formula, symmetry, theory, result
Sc3Cu2Si4, C2/m, r2SCAN, elastic stiffness constant C44 77.0 GPa; elastic stiffness constant C55 55.0 GPa; elastic stiffness constant C66 96.6 GPa; elastic stiffness constant C15 -26.0 GPa; elastic stiffness constant C25 8.6 GPa; elastic stiffness constant C35 -17.0 GPa
V5W7, No. 12, r2SCAN, elastic stiffness constant C11 375 GPa; elastic stiffness constant C12 181 GPa; elastic stiffness constant C13 235 GPa; elastic stiffness constant C22 436 GPa; elastic stiffness constant C23 179 GPa; elastic stiffness constant C33 379 GPa